compound & symmetry & case & method & workfunction [eV] \\
\hline
Ti3ZnB4 & Pmmm & (001) surface & DFT-r2SCAN & 4.2 \\
intermetallic Sr₃Ag₆Cd₅ & Immm, orthorhombic & (100) surface & DFT-r2SCAN & 3.4 \\
ThCo2Ge2 & I4/mmm & (116) surface & DFT-r2SCAN & 3.9 \\
Sm₂Dy₃Ge₄ (samarium dysprosium germanide) & P2₁/c, monoclinic & (100) surface & DFT-r2SCAN & 4.5 \\
intermetallic HfTiAl & P6₃/mmc, hexagonal & (10-13) surface & DFT-PBEsol & 3.9 \\
Mn2Co3Al & Cmmm & (100) surface & DFT-r2SCAN & 4.5 \\
Sc₅GaTe₄ (scandium gallium telluride) & I4/m, tetragonal & (001) surface & r2SCAN+rVV10 & 3.5 \\
Nb₅GaC₂ (niobium gallium carbide) & Immm, orthorhombic & (103) surface & DFT-r2SCAN & 4.6 \\
intermetallic OsAl₃ & P6₃/mmc, hexagonal & (10-11) surface & DFT-r2SCAN & 4.0 \\
La4IrO7 & C2/m & (20-1) surface & DFT-r2SCAN & 3.5 \\
intermetallic Ta₅W₄ & I4/mmm, tetragonal & (110) surface & r2SCAN+rVV10 & 5.0 \\
intermetallic V₃Zn & Pm-3n, cubic & (111) surface & DFT-r2SCAN & 4.0 \\
LiNi2Si & Fm-3m & (331) surface, no spin & DFT-r2SCAN & 3.8 \\
Pd2In3 & P-3m1 & (01-12) surface & r2SCAN+rVV10 & 4.6 \\
Ba₅SbI₄ & I4/m, tetragonal & (121) surface & DFT-r2SCAN & 2.5 \\
Hf₂GeC & P6₃/mmc, hexagonal & (10-10) surface & DFT-r2SCAN & 3.8 \\